{"formula": "adsorbed MoOCl4 on unpassivated Ge(100) with a p(2×2) buckled-dimer reconstruction", "case": "coverage 0.78 per nm², reacted: split into MoOCl3 (on Ge) and Cl (on Ge), 1 Mo-Cl bond opened", "xc": "rev-vdW-DF2//r²SCAN+rVV10", "remark": "the same calculation in r2SCAN+rVV10 missed its lab check; other products may be lower", "E_ads for reactive adsorption from the gas phase (negative if exothermic) [eV]": -2.59}
{"formula": "H2O2 adsorbed on bare bixbyite In2O3(111)", "case": "coverage 0.56 per nm², reacted: split into O2H (on In) and H (on O), 1 O-H bond opened", "xc": "rev-vdW-DF2//r²SCAN+rVV10", "remark": "other products may be lower", "E_ads for reactive adsorption from the gas phase (negative if exothermic) [eV]": -1.86}
{"formula": "BCl3 adsorbed on hydroxylated α-Al2O3(0001), with 5.1 terminal OH and 5.1 bridging OH per nm²", "case": "coverage 0.73 per nm², reacted: split into BCl2 (on O) and Cl (on Al), 1 B-Cl bond opened", "xc": "rev-vdW-DF2//r²SCAN+rVV10", "remark": "not checked against measurements; other products may be lower", "E_ads for reactive adsorption from the gas phase (negative if exothermic) [eV]": -2.02}
{"formula": "BCl3 on the α-cristobalite SiO2(101) facet with 4.9 OCH3 moieties per nm²", "case": "coverage 0.61 per nm², reacted: split into BCl2 (on O) and CH3Cl (with CH3 from the surface, unbound), 1 B-Cl bond opened", "xc": "RPBE-D3//r²SCAN+rVV10", "remark": "not checked against measurements; other products may be lower", "E_ads for reactive adsorption from the gas phase (negative if exothermic) [eV]": -1.08}
{"formula": "H2O2 on GaN(0001) with 75% of top Ga sites capped by OH and 25% by H2O", "case": "coverage 0.95 per nm², reacted: split into O2H (on Ga) and H (on O), 1 O-H bond opened", "xc": "r²SCAN+rVV10", "remark": "not checked against measurements; the slab has an unscreened polarization field; the surface is metastable, as it has a lower form; other products may be lower", "E_ads for reactive adsorption from the gas phase (negative if exothermic) [eV]": -1.04}
{"formula": "SF4 adsorbed on bare monoclinic HfO2(-111)", "case": "coverage 0.76 per nm², reacted: split into SF3 (on Hf and O) and F (on Hf), 1 S-F bond opened", "xc": "ωB97M-V//r²SCAN+rVV10", "remark": "not checked against measurements; other products may be lower", "E_ads for reactive adsorption from the gas phase (negative if exothermic) [eV]": -2.91}